* elemental silicon, Ni interstitial next to a substitutional Zn impurity, net spin moment: 2 μB for charge 0, 1 μB for charge -1: DD-r2SCAN (remark: the spin is unsure; such values missed their lab check) emission FWHM at 0 K for electron capture in charge state 0 0.09 eV, free-to-bound emission linewidth at 0 K (hole capture in charge state -1) 0.09 eV
* clean (110) facet of W, reaction [C5H4N]* + Ru(tmm)(CO)3 → [C5H4N]Ru(tmm)(CO)2* + CO (Ru(tmm)(CO)3 = tricarbonyl(trimethylenemethane)ruthenium) at a full inhibitor layer of pyridine (bound by pyridine → C5H4N* + ½ H2; 4.7 per nm²), 1.48 nm² surface unit cell, gas-phase pressure of 10 Pa: transition-state theory on optB88-vdW//r2SCAN+rVV10 (remark: not checked against measurements; from a constrained structure, not a true saddle; other bonds change too; the final products' energy is unknown; with estimated vibrations) common logarithm of the net per-site reaction rate in s⁻¹ at 150 °C, competition from other reactions ignored -34.1, common logarithm of the net per-site reaction rate in s⁻¹ at 250 °C, competition from other reactions ignored -28.2, common logarithm of the net per-site reaction rate in s⁻¹ at 350 °C, competition from other reactions ignored -24.2
* amorphous Si3N4 with 4.3 NH2 and 4.3 NH per nm², MoCl5 adsorbed on a full inhibitor layer of methanesulfonic acid (bound by MeSO3H + NH2* → CH3SO3* + NH3; 3.4 per nm²), less one molecule per cell,, 1.16 nm² cell: rev-vdW-DF2//r2SCAN+rVV10 (remark: not checked against measurements; one patch of a glass that a learned potential made; the slab has a lower form) adsorption energy of the intact molecule, negative when bound -0.91 eV
* pristine monoclinic HfO2(-111), C atom (bonded to 3 H and C; 1.8 Å above the adsorbate-free surface's top heavy atom) of intact adsorbed GaEt3, at a coverage of 0.76/nm²: HSE06 ΔSCF on r2SCAN+rVV10 geometries (remark: its lab check passed, but had no case like this) EB(C 1s) (adsorbate-free surface E_vac = 0, calibrated to one experimental line) 289.73 eV
* non-crystalline In2O3, O atom (bonded to 3 In at 2.04 to 2.11 Å), melt-quench model no. 2, without defects: DFT-r2SCAN (remark: such values missed their lab check; a learned potential made the glass; the sign means little, as η is near 1) C_Q(¹⁷O) -3.61 MHz, EFG asymmetry parameter η 0.90
* h-boron nitride in P63/mmc, H interstitial next to the B vacancy, at the measured lattice, charge 0, spin 1, about C2v symmetry: DFT-HSE06 total boron spin population 0.04 electrons, total hydrogen spin population 0.09 electrons, total nitrogen spin population 1.87 electrons
* low-density non-crystalline InGaZnO4 (mass density 5.53 g/cm³), Ga atom (bonded to 5 O at 1.87 to 2.14 Å), melt-quench model no. 7, without defects: r2SCAN with semicore states (remark: such values missed their lab check; a learned potential made the glass) nuclear quadrupole coupling constant C_Q of ⁷¹Ga -20.5 MHz
* freestanding ZrO2 membrane with (101) faces and 8 cation layers, derived from the polar oIII polymorph (Pca2_1), polarization axis c, -3% applied biaxial strain, 1 OH⁻ bound to the positively poled surface and as many H⁺ to the negatively poled one per 35 Å² cell: r2SCAN+rVV10 (remark: not checked against measurements) relative polar displacement (film center/bulk, along P_bulk) 109 %, magnitude of the in-plane cation off-centering relative to the anions at the slab center 0.234 Å, polar displacement of cations relative to anions at the film center, toward the positive surface 0.248 Å
* nitrided SiO2 on Si(001), Si atom (bonded to 1 F at 1.60 Å and 3 Si at 2.34 to 2.40 Å; bonded to the added F; 1.4 Å into the Si from the interface) at a Si dangling bond (backed by three Si) with added F (charge 0; 0.6 Å into the Si from the interface) in a stack: r2SCAN ΔSCF on HSE06 geometries (remark: atoms' shifts narrowly missed their lab check; one small model of the interface; the frozen core made Si's shifts 12% too large in test molecules) BE(Si 2p) − mean BE(Si 2p inside defect-free Si) 1.13 eV
* zirconium trialuminide in Pm-3m, chemical (antisite) disorder, degree of long-range order η = 0.74, 1 for perfect order, 0 for a random alloy: DFT-PBEsol crystallographic density Dx 4.13 g/cm^3, ΔV/V0 vs. the defect-free crystal with equal site count (uncertainty ≥ 0.5 percentage points) 2.4 %
* Al(CH3)Cl(a) → AlCl(a) + CH3(a), NiAl(110), Al/Ni termination: harmonic transition-state theory on rev-vdW-DF2 (remark: this method missed its lab check on barriers) lg(k_fwd/s⁻¹) at 200 °C 4.1, lg(k_fwd/s⁻¹) at 300 °C 5.5, lg(k_fwd/s⁻¹) at 400 °C 6.4, log10 of the reverse rate constant in s⁻¹ at 300 °C, per site at unit coverages 11.2
* a-InGaZnO (In:Ga:Zn = 10:1:1), In atom (bonded to 6 O at 2.07 to 2.33 Å), melt-quench model no. 1, without defects: DFT-r2SCAN (remark: such values missed their lab check, which had only other elements; a learned potential made the glass) nuclear quadrupole interaction constant C_Q(¹¹⁵In) 153 MHz, EFG asymmetry parameter η 0.03
* Heusler InNi2Mg, r²SCAN geometry: PBEsol + Boltzmann transport with a constant mean free path (remark: not checked against measurements) transverse orbital magnetoresistance Δρ/ρ at Bλ = 100 T nm (averaged over three axes) 1.3 %, transverse orbital magnetoresistance Δρ/ρ at Bλ = 1000 T nm (averaged over three axes) 25 %, orbital Δρ/ρ (B ∥ I, three-axis average, Bℓ = 100 T nm) 0.14 %, orbital Δρ/ρ (B ∥ I, three-axis average, Bℓ = 1000 T nm) 4.4 %
* CH3CH(CH3)CH3 adsorbed on N/Ti-terminated TiN(100): rev-vdW-DF2 zero-point energy change on adsorption (ΔZPE) 0 eV, sum of net atomic Bader charges over the adsorbate -0.04 e, ΔWF on adsorption, 1.07 nm² per adsorbate -0.19 eV, largest harmonic frequency of the adsorbed species 3001 1/cm
* gas-phase reaction MoOF4 + cyclo[OSiH2OSiH2OSiH2] → MoO(OSiH2OSiH2OSiH2F)F3, second reactant: a molecular model of a siloxane ring of three Si; surface modeled: silica: transition-state theory with Eckart tunneling on ωB97M-V//ωB97X-D3(BJ) (ωB97X-V for some structures) (remark: not checked against measurements) log10(k∞/k_coll) at 100 °C -8.2, log10(k∞/k_coll) at 200 °C -7.5, log10(k∞/k_coll) at 300 °C -7.1, log10(k∞/k_coll) at 400 °C -6.7
* amorphous Ga2O3, O atom (bonded to 3 Ga; 3.10 Å from the defect) at an O vacancy (charge +2; the missing O was bonded to 4 Ga; nearest metals Ga at 1.9 Å, Ga at 2.1 Å, Ga at 2.4 Å, Ga at 2.6 Å and Ga at 3.1 Å): DFT-r2SCAN (remark: not checked against measurements; a learned potential made the glass; without the cell's charged background, about 0.2 eV higher per unit of positive charge; with the core hole its sign may differ) ΔEB(O 1s, initial state) with respect to the pristine-film O average -0.01 eV, O 1s binding energy shift in the initial-state approximation, relative to the same atom without the defect 0.33 eV